Simulation summary

* V₂Al in I4/mcm: DFT (PBEsol) average DOS within approximately ±0.2 eV of the Fermi level 0.932 states/eV per atom, spin polarisation near the Fermi level -1.86 %, polycrystalline shear modulus in the Voigt-Reuss-Hill approximation 52.30 GPa, polycrystalline Young's modulus (Hill) 140.9 GPa, largest on-site spin moment 0.237 μ_B, relative energy vs. the I4/mmm polymorph 270.8 meV per atom
* Pb₄H₆Cl₁₀Si₄ in P1̄, ε_[100] = -1.2%, uniaxial: rVV10 mean atomic volume 25.0 A^3/atom
* AgCu in P2₁/m, ε_[001] = -0.75%, uniaxial: DFT (PBEsol) average DOS within approximately ±0.2 eV of the Fermi level 0.311 states/eV per atom, E_strained − E_unstrained 0.279 meV per atom, uniaxial normal stress (compression negative) -0.605 GPa
* PbRhF6 in R-3, on the lattice of SnRhF6: DFT-LDA net magnetic moment μ 0.10 μB/atom
* C₅N₄ in R3c, at 2 GPa: HLE17 (remark: doubtful) directionally averaged hole effective mass (harmonic mean) 3.648 m_0
* Be2Hf in P6/mmm, +2.25% uniaxial strain along [11-20], other dimensions held: DFT (PBEsol) average DOS within approximately ±0.2 eV of the Fermi level 0.552 states/eV per atom, mean Fermi speed 4.800 10⁵ m/s, E_strained − E_unstrained 5.075 meV per atom, uniaxial normal stress (compression negative) 5.638 GPa
* hexagonal CdSe, under +6.75% shear between [112̄0] and [0001]: Stillinger-Weber (force field) E_strained − E_unstrained 11.33 meV per atom, shear stress σ_s 1.933 GPa
* La₃Zn₂Ga₂ in C2/m: r2SCAN meta-GGA formation enthalpy -0.54 eV atom⁻¹